DFT results

[GGA-PBE] SnIr3 in Pm-3m: shear modulus = 103 GPa, Young's modulus = 273 GPa
[r²SCAN] BiAuTb in P6_3mc: shear modulus = 10 GPa, Young's modulus = 29 GPa
[r²SCAN] EuRhSi in I41md: shear modulus = 24 GPa, Young's modulus = 66 GPa
[r²SCAN] calcite-type AlBO3: shear modulus = 153 GPa, Young's modulus = 375 GPa
[r²SCAN] Al6Ni3Co2 in P4/mmm: shear modulus = 101 GPa, Young's modulus = 249 GPa
[r²SCAN] ZrMgS2 in R-3m, NM calculation: shear modulus = 69 GPa, Young's modulus = 169 GPa
[GGA-PBE] Sc3RuC4 in Immm: shear modulus = 112 GPa, Young's modulus = 279 GPa
[r²SCAN] LiBrF4 in P-1: shear modulus = 3.5 GPa, Young's modulus = 9.3 GPa
[r²SCAN] GdCu2Si2 in I4/mmm: shear modulus = 80 GPa, Young's modulus = 198 GPa
[r²SCAN] kesterite Cu2ZnSiS4 in I-4: shear modulus = 39 GPa, Young's modulus = 101 GPa
[r²SCAN] Np2CaB6 in P6/mmm: shear modulus = 123.3 GPa, Young's modulus = 285 GPa
[r2SCAN+rVV10] RaBiO2I in Cmcm: shear modulus = 18 GPa, Young's modulus = 47 GPa
[r2SCAN+rVV10] HgAgSbSe4 in I-4: shear modulus = 14.4 GPa, Young's modulus = 37.9 GPa
[r²SCAN] PtLi2O2 in Immm: shear modulus = 48 GPa, Young's modulus = 124 GPa
[r2SCAN+rVV10] LiNaB2O4 in P2_1/c: shear modulus = 34 GPa, Young's modulus = 87 GPa
[r²SCAN] Be3VTi in P4/mmm: shear modulus = 102 GPa, Young's modulus = 246 GPa
[r²SCAN] Al4Ni2CoFe in P4/mmm: shear modulus = 108 GPa, Young's modulus = 265 GPa
[r2SCAN+rVV10] Li25Na8F33 in I4/mmm: shear modulus = 49 GPa, Young's modulus = 118 GPa
[GGA-PBE] Al2NiTm in Cmcm: shear modulus = 59.2 GPa, Young's modulus = 147 GPa
[GGA-PBE] alpha-V3S: shear modulus = 98.9 GPa, Young's modulus = 255 GPa
[GGA-PBE] Ti3HC2O2 in P-3m1: shear modulus = 98 GPa, Young's modulus = 256 GPa
[r²SCAN] Au5CaSi in P4/mmm: shear modulus = 9 GPa, Young's modulus = 26 GPa
[r2SCAN+rVV10] CrTiAs in P-62m: shear modulus = 81.8 GPa, Young's modulus = 202 GPa
[r²SCAN] GaLiSi2N4 in I-4: shear modulus = 129.4 GPa, Young's modulus = 319 GPa